DFT results

asymmetric 40.5° grain boundary (5 -14 3)/(-5 -13 6) (Σ23) in CsCl-type OsAl by DFT-r2SCAN (remark: a lower structure may exist) → excess volume per unit area 0.34 Å, min. Al-Al interatomic distance, d_min 2.41 Å, d_min(Al-Os) 2.37 Å, min. Os-Os interatomic distance, d_min 2.39 Å
the asymmetric 96° grain boundary (3 -2 5)/(-4 1 -5) in MnP-type NiSi by DFT-r2SCAN (remark: a lower structure may exist) → excess volume per unit area 0.15 Å, min. Si-Si interatomic distance, d_min 2.47 Å, d_min(Si-Ni) 2.20 Å, min. Ni-Ni interatomic distance, d_min 2.40 Å
asymmetric 44.4° grain boundary (1 -11 5)/(-1 -1 1) (Σ21) in fcc Rh by DFT-r2SCAN → excess volume per unit area 0.29 Å, min. Rh-Rh interatomic distance, d_min 2.45 Å
the asymmetric 87° grain boundary (1 -1 4)/(-1 1 -1) in L10 TiAl by DFT-r2SCAN (remark: without spin, though a magnetic state lies lower; its electronic or magnetic state is unsure) → excess volume per unit area 0.24 Å, min. Al-Al interatomic distance, d_min 2.53 Å, d_min(Al-Ti) 2.59 Å, min. Ti-Ti interatomic distance, d_min 2.46 Å
asymmetric 67° grain boundary (0 1 -3)/(-3 -2 3) in D023 Al3Zr by DFT-r2SCAN → excess volume per unit area 0.35 Å, min. Al-Al interatomic distance, d_min 2.45 Å, d_min(Al-Zr) 2.73 Å, min. Zr-Zr interatomic distance, d_min 3.10 Å
69° (-7 -1 -4)/(-1 -2 3) asymmetric grain boundary in θ-CuAl2 by DFT-r2SCAN (remark: a lower structure may exist) → excess volume per unit area -0.02 Å, min. Al-Al interatomic distance, d_min 2.61 Å, d_min(Al-Cu) 2.36 Å, min. Cu-Cu interatomic distance, d_min 2.36 Å
the asymmetric 51.7° grain boundary (6 -8 5)/(2 0 -1) (Σ25) in CsCl-type RuAl by DFT-r2SCAN → excess volume per unit area 0.28 Å, min. Al-Al interatomic distance, d_min 2.48 Å, d_min(Al-Ru) 2.37 Å, min. Ru-Ru interatomic distance, d_min 2.46 Å
complex stacking fault on (1 1 1) with displacement vector 1/6[1 1 -2] in L12 Al3Sc by DFT-r2SCAN → excess volume per unit area 0.21 Å, min. Al-Al interatomic distance, d_min 2.81 Å, d_min(Al-Sc) 2.83 Å, min. Sc-Sc interatomic distance, d_min 3.15 Å